compound  space group  system  theory  remark  result
RuPtNiAl  F-43m  -  WC  -  Fermi-surface average of v_F 1.651 10⁵ m/s
cubic WC  -  at the lattice parameters of TaC  DFT-r2SCAN  doubtful  Fermi-surface average of v_F 7.086 10⁵ m/s
δ-TaN  Fm-3m  -  DFT-PBEsol  doubtful  Fermi-surface average of v_F 9.707 10⁵ m/s
ZrPo  P63/mmc  +1.5% uniaxial strain along [1-100]  r2SCAN+SOC  doubtful  Fermi-surface average of v_F 3.462 10⁵ m/s
ZnBi2  P-3m1  -  OFR2  -  Fermi-surface average of v_F 7.336 10⁵ m/s
omega-phase Ti  -  +0.5% [0001] uniaxial strain  DFT-PBEsol  -  Fermi-surface average of v_F 2.310 10⁵ m/s; E(ε) − E(0) 0.339 meV per atom; stress along the uniaxial loading direction (positive for tension) 1.183 GPa
MgAu2Ga  Fm-3m  biaxial ε_∥ = +2.4%, (001) plane  DFT-PBEsol  doubtful  Fermi-surface average of v_F 10.74 10⁵ m/s
Y2ZnSi  P4/mmm  -  DFT-PBEsol  -  Fermi-surface average of v_F 3.794 10⁵ m/s
MgInSnPb  P4mm  -  WC  doubtful  Fermi-surface average of v_F 10.32 10⁵ m/s
Hf2GaC  R3m  P = 2 GPa  SCAN+rVV10  -  Fermi-surface average of v_F 6.364 10⁵ m/s
Co2CuIn  P4/mmm  -  DFT (LDA)  doubtful  Fermi-surface average of v_F 1.891 10⁵ m/s
LaGe  F-43m  -  BEEF-vdW  doubtful  Fermi-surface average of v_F 3.427 10⁵ m/s
Heusler FeCo2Ge  Fm-3m  -1% biaxial strain in the (110) plane  SOGGA  -  Fermi-surface average of v_F 2.063 10⁵ m/s; DOS spin polarization near E_F -68.99 %; highest spin moment of any atom 2.734 μB; E(ε) − E(0) 2.988 meV per atom; average in-plane normal stress (+ tensile, − compressive) -3.993 GPa
Te2Se  P-3m1  -  DFT (LDA)  -  Fermi-surface average of v_F 6.782 10⁵ m/s; energy relative to the P63mc phase -14.75 meV per atom
Hf2Sn  I4/mmm  -  MN15-L  -  Fermi-surface average of v_F 3.476 10⁵ m/s
CsPrS2  R-3m  -  DFT-PBEsol  -  Fermi-surface average of v_F 0.463 10⁵ m/s; DOS spin polarization near E_F 100 %; highest spin moment of any atom 1.983 μB
Hf2OsIn  P4/mmm  at the lattice parameters of Hf2FeIn  WC  doubtful  Fermi-surface average of v_F 2.895 10⁵ m/s
AlGa2  I4/mmm  at the lattice parameters of InGa2  r2SCAN+SOC  doubtful  Fermi-surface average of v_F 11.11 10⁵ m/s
PdS  P6_3/mmc  biaxial ε_∥ = -1%, (0001) plane  DFT-PBEsol  doubtful  Fermi-surface average of v_F 3.451 10⁵ m/s
Sr2CoGe  R3m  -1% uniaxial strain along [0001]  PBEsol+SOC  doubtful  Fermi-surface average of v_F 2.512 10⁵ m/s
CaZn  Cmcm  -  WC  doubtful  Fermi-surface average of v_F 4.529 10⁵ m/s
BaSrIrMg  R3m  biaxial ε_∥ = -1.2%, (0001) plane  OFR2  doubtful  Fermi-surface average of v_F 3.218 10⁵ m/s
Pd2CuIn  P4/mmm  -  DFT-PBEsol  doubtful  Fermi-surface average of v_F 6.204 10⁵ m/s
PtCoGeSi  P4mm  on the lattice of PtTiGeSi  DFT (LDA)  -  Fermi-surface average of v_F 2.999 10⁵ m/s; highest spin moment of any atom 0.000 μB